First-principles data

crystal, symmetry, method, site magnetic moment (max.) [μB], μ_0M [T], magnitude of the spin polarisation P at the Fermi energy [%], energetic preference for ferromagnetism over the lowest-lying alternative ordering [meV per magnetic atom]
Fe₁₇Ni₁₂, "I4̄3m, cubic", r²SCAN, 3.15, 2.02, 63, 32